Within HSE06 ΔSCF on r2SCAN geometries, amorphous indium-zinc oxide (2:1 In:Zn) (melt-quench model no. 6, without defects) (remark: such values missed their lab check; a learned potential made the glass) is found to have a Δ[EB(O 1s) − EB(In 3d)] (mean binding energies, relative to crystalline In2O3) of -0.13 eV and a Δ[EB(O 1s) − EB(Zn 2p)] (mean binding energies, relative to crystalline ZnO) of -0.46 eV.